Computed values

Crystal	System	Functional	Isotropic part of the nitrogen-14 hyperfine tensor [MHz]	Axial part b of the ¹⁴N hyperfine interaction (A∥ = a_iso + 2b) [MHz]	¹⁴N nuclear quadrupole coupling constant [MHz]	Atomic spin population (Voronoi partitioning) [electrons]
AlN	(Ca_Al–Ca_Al) defect complex, charge 0, spin 1, about C1 symmetry, nucleus: N with 3 Al at 1.90 to 1.95 Å and 1 Ca at 2.19 Å, 3.4 Å from the atom with the most spin	PBEsol on HSE06 geometries	7.47	12.4	3.02	0.526